DFT results

Formula; Symmetry; Method; Volume [Å³/atom]
HgAu2SiSTe2Se; No. 8; r²SCAN; 27.6